Computed values

| crystal | system | functional | remark | result |
|---|---|---|---|---|
| Ge(100)-(2×1), with one OH and one H on each dimer, and every OH on the same side of the row | etch step (*Ge)2(*GeH)Ge(OH) + H2O(g) → (*Ge)(*GeH)Ge(OH)2 + *GeH (H2O breaking the Ge-Ge back bond), at the Ge that starts bonded to O at 1.80, Ge at 2.44, Ge at 2.45 and Ge at 2.52 Å, whose 2.45 Å bond breaks, 1.28 nm² cell | HSE06-D3(BJ)//r2SCAN+rVV10 | its k-points omit Γ, so the gap may be too wide | calculated gap of the thin slab with its surface states (before the step) 1.77 eV; highest occupied level of the slab (before the step, relative to vacuum) -5.31 eV; lowest unoccupied level of the slab (before the step, relative to vacuum) -3.54 eV; calculated gap of the thin slab with its surface states (at the transition state) 1.64 eV; calculated gap of the thin slab with its surface states (with the products adsorbed) 1.77 eV |
| α-cristobalite SiO2(101) with a single-silanol density of 4.9 nm⁻² | reaction Al-O-H* + ZrCl4 → Al-O-ZrCl3* + HCl (next cycle's ligand exchange; following O-H* + AlMe3 → O-AlMe2* + CH4 and then O-AlMe2* + H2O → O-AlMe(OH)* + CH4 and then O-AlMe(OH)* + H2O → O-Al(OH)2* + CH4; the grafted Al is bonded to one O and one OH of the surface), 1.63 nm² cell | HSE06-D3(BJ)//r2SCAN+rVV10 | the starting surface has a lower form | calculated gap of the thin slab with its surface states (before the step) 7.22 eV; highest occupied level of the slab (before the step, relative to vacuum) -8.48 eV; lowest unoccupied level of the slab (before the step, relative to vacuum) -1.26 eV; calculated gap of the thin slab with its surface states (at the transition state) 5.56 eV; calculated gap of the thin slab with its surface states (after the step, with any gaseous product gone) 5.81 eV; highest occupied level of the slab (after the step, with any gaseous product gone, relative to vacuum) -8.83 eV |
| β-Si3N4(0001) with NH2 at 6.0 × 10¹⁴ cm⁻² and NH at 6.0 × 10¹⁴ cm⁻² | reaction N-Zr(NH2)2(NMe2)* + NH3 → N-Zr(NH2)3* + HNMe2 (co-reactant's ligand exchange; following N-H* + Zr(NMe2)4 → N-Zr(NMe2)3* + HNMe2 and then N-Zr(NMe2)3* + NH3 → N-Zr(NH2)(NMe2)2* + HNMe2 and then N-Zr(NH2)(NMe2)2* + NH3 → N-Zr(NH2)2(NMe2)* + HNMe2; the grafted Zr is bonded to one N, one NH and one NH2 of the surface), 1.50 nm² cell | HSE06-D3(BJ)//r2SCAN+rVV10 | - | calculated gap of the thin slab with its surface states (before the step) 4.13 eV; highest occupied level of the slab (before the step, relative to vacuum) -5.21 eV; lowest unoccupied level of the slab (before the step, relative to vacuum) -1.07 eV; calculated gap of the thin slab with its surface states (at the transition state) 4.19 eV; calculated gap of the thin slab with its surface states (after the step, with any gaseous product gone) 4.38 eV; highest occupied level of the slab (after the step, with any gaseous product gone, relative to vacuum) -5.38 eV |
| hydroxylated α-Al2O3(1-102) slab with a terminal OH density of 4.1 nm⁻² and a bridging OH density of 4.1 nm⁻² | etch step *Al + *OH + HF(g) + HF(g) → *Al-F + HF(g) + H2O(g) (HF turning OH into H2O, with a second HF as the proton's relay), 1.22 nm² cell | HSE06-D3(BJ)//r2SCAN+rVV10 | the saddle covers only a later part of the step | calculated gap of the thin slab with its surface states (at the transition state) 6.12 eV |
| slab of Si(111) whose top-layer atoms are each capped with one H | etch step (*Si)SiI3 + HF(g) → *SiH + SiI3F(g) (HF breaking the last Si-Si back bond), 1.15 nm² cell | r2SCAN+rVV10 | its k-points omit Γ, so the gap may be too wide | calculated gap of the thin slab with its surface states (before the step) 1.43 eV; calculated gap of the thin slab with its surface states (at the transition state) 1.36 eV; calculated gap of the thin slab with its surface states (after the step, with any gaseous product gone) 1.43 eV |
| Si0.5Ge0.5(100)-(2×1), with one F on each dimer atom | etch step H(g) → H (on the site's neighbour Si), with the surface's Si-Si parted (the first reaction of H• near the Ge-Si back bond of (*Ge)(*Si)(*SiF)GeF), near the site: one Si that starts bonded to Si at 2.34, Si at 2.37, Si at 2.37 and Ge at 2.40 Å, 1.22 nm² cell | HSE06-D3(BJ)//r2SCAN+rVV10 | its k-points omit Γ, so the gap may be too wide; one random arrangement of the alloy | calculated gap of the thin slab with its surface states (before the step) 1.82 eV; highest occupied level of the slab (before the step, relative to vacuum) -7.38 eV; lowest unoccupied level of the slab (before the step, relative to vacuum) -5.55 eV; calculated gap of the thin slab with its surface states (with the products adsorbed) 1.07 eV |